{"compound": "tetragonal BaLa2NiO5", "space_group": "P-421m, #113", "method": "r2SCAN+U+rVV10", "crystallographic density D_x [g/cm3]": 6.75}